formula, space group, case, theory, remark, result
monoclinic GaIn2NaI4, P2/m, uniaxial strain ε = +0.75% along [001], PBEsol, -, "strain energy per atom 0.085 meV per atom; uniaxial stress (+ tensile, − compressive) 0.101 GPa"
hexagonal Zn3SiAl, P63mc, -, PBEsol, -, bulk modulus B 85 GPa
cubic PtRhGe, F-43m, -, optB86b-vdW, -, E_form -0.4 eV atom⁻¹
trigonal ordered Mg0.5Hg0.5Se0.75Te0.25, P3m1, -1% equibiaxial strain in (0001), GW (G0W0 from HSE06), -, calculated VBM–CBM gap 1.1 eV
trigonal TlBaO6I, P312, -, r2SCAN, -, calculated direct band gap 2.271 eV
orthorhombic InAl4P3Se3, Pmm2, same cell size and shape as Al4GaP3Se3, HSE06, -, calculated VBM–CBM gap 1.8 eV
tetragonal Bi3Ga2In, I-4m2, -, PBEsol, -, N(E) within ~0.2 eV of EF 0.123 states/eV per atom; polycrystalline shear modulus in the Voigt-Reuss-Hill approximation 17.31 GPa; polycrystalline Young's modulus (Hill) 45.32 GPa; single-crystal elastic constant C11 65.28 GPa; single-crystal elastic constant C12 21.25 GPa; single-crystal elastic constant C13 31.91 GPa
AgCu3Al2, P3m1, -, r2SCAN, -, e-ph resistivity at 300 K (I ∥ ab) 6.819 micro-ohm cm; phonon-limited resistivity along the c axis at 300 K 5.907 micro-ohm cm; total EPC strength λ 0.313; electronic MFP λe (T = 300 K) 15.48 nm
monoclinic In2AuAgZr8, C2/m, -, optB88-vdW, -, N(E) within ~0.4 eV of EF 0.960 states/eV per atom
trigonal PbGe5, P3m1, -, r2SCAN, -, E_form 0.1 eV atom⁻¹
trigonal SnPb2S2Te, P3m1, -, PET-MAD-S 1.6 (machine-learned potential), -, polycrystalline shear modulus in the Voigt-Reuss-Hill approximation 23.87 GPa; polycrystalline Young's modulus (Hill) 61.64 GPa; single-crystal elastic constant C11 77.93 GPa; single-crystal elastic constant C12 30.82 GPa; single-crystal elastic constant C13 39.04 GPa; single-crystal elastic constant C33 69.03 GPa
hexagonal HfScN2, P63/mmc, -, OFR2, -, N(E) within ~0.2 eV of EF 0.281 states/eV per atom
rhombohedral KOsF6 (potassium hexafluoroosmate(V)), R-3m, -, r2SCAN+D3(BJ), -, net spin moment 0.4 μ_B/atom
tetragonal Cu3TiS4, I-42m, -, PET-MAD-S 1.6 (machine-learned potential), -, E_form -0.8 eV atom⁻¹
tetragonal SnCd3Se4, I-42m, -, LDA, -, harmonic mean of the directional hole effective masses 0.665 m_e
rhombohedral SnSrSe2, R-3m, -, HSE06, doubtful: it includes the strain energy of another functional's geometry, E_form -1.3 eV atom⁻¹